Q: What does r2SCAN+U give for MnIn2GaO6 (P1)?
A: The E$_{hull}$ is 57 meV per atom and the calculated density is 6.66 g/cc.

Q: What does r2SCAN+rVV10 give for UO$_2$Br (Cmcm, no. 63)?
A: The average U Bader charge is 2.80 e, the average O Bader charge is -1.12 e and the average Br Bader charge is -0.56 e.

Q: What does HSE06 hybrid DFT give for C$_{10}$H$_{10}$N$_2$ (Fdd2, no. 43)?
A: The calculated energy gap is 3.98 eV.

Task: estimate the r2SCAN meta-GGA result for NiFe$_2$B (Pnma, no. 62).
Answer: atomic volume 9.8 Å3/atom

Q: What does r2SCAN meta-GGA give for Pt$_3$TiLa$_2$Ge$_4$ (P$\bar{4}$m2, no. 115)?
A: The ε$_2$^inter(0.5 eV) is 39, the ε$_2$^inter(0.75 eV) is 30, the ε$_2$^inter(1 eV) is 27, the ε$_2$^inter(1.25 eV) is 22, the ε$_2$^inter(1.5 eV) is 27 and the ε$_2$^inter(2 eV) is 19.

Task: estimate the r2SCAN meta-GGA result for Al$_3$Pt$_2$Sr$_2$ (C2/m, no. 12).
Answer: rigidity modulus 40.8 GPa, Young's modulus 104 GPa, Poisson's ratio 0.27, calculated density 6.90 g/cc, bulk modulus 72.8 GPa and universal anisotropy factor A$_U$ 1.3

Q: What does r2SCAN+U give for Mn$_4$Ag$_3$SrO$_{12}$ (Im$\bar{3}$, no. 204)?
A: The real permittivity ε′ at 633 nm is 4.9 and the imaginary permittivity ε″ at 633 nm is 4.6.

Task: estimate the r2SCAN meta-GGA result for MnBi$_3$S$_6$ (P2$_1$/m, no. 11).
Answer: calculated density 5.87 g/cc

Q: What does r2SCAN meta-GGA give for Bi$_2$AuSc$_6$ (P$\bar{6}$2m, no. 189)?
A: The closest Sc–Au contact distance is 2.77 Å and the closest Sc–Bi contact distance is 3.03 Å.

Q: What does r2SCAN meta-GGA give for ZrBeAcN$_3$ (P2$_1$/m, no. 11)?
A: The 2p-projected electron count per N site in the occupied bands is 4.1 and the mean energy of the filled nitrogen 2p states measured from the valence band edge is -2.18 eV.

Q: What does r2SCAN meta-GGA give for Pt3Bi2Te2 (C2/m)?
A: The CIELAB lightness L* is 82, the CIE 1976 a* coordinate is 1, the yellowness (b*) is 3 and the C*$_{ab}$ is 4.

Task: estimate the r2SCAN+U+rVV10 result for C3H3LiMnO6 (P213).
Answer: formation enthalpy -1.31 eV/atom

Q: What does r2SCAN meta-GGA give for Al$_2$AgY (Cmcm, no. 63)?
A: The formation enthalpy is -0.43 eV/atom.

Task: estimate the r2SCAN meta-GGA result for Al$_3$Rh$_2$RuSc$_3$ (P$\bar{6}$2m, no. 189).
Answer: C11 172 GPa, C12 133 GPa, C13 117 GPa, C33 120 GPa and C44 61.7 GPa

Q: What does r2SCAN+rVV10 give for N$_2$H$_8$NbOF$_5$ (C2/c, no. 15)?
A: The m$_e$* along b is 9.0 mₑ.

Task: estimate the r2SCAN meta-GGA result for La$_5$Si$_2$C$_2$ (Pbam, no. 55).
Answer: La 5d projected DOS at the Fermi level (states/eV per La atom) 0.17, La 4f projected DOS at the Fermi level (states/eV per La atom) 0.029, Si 3p projected DOS at the Fermi level (states/eV per Si atom) 0.084 and C 2p projected DOS at the Fermi level (states/eV per C atom) 0.046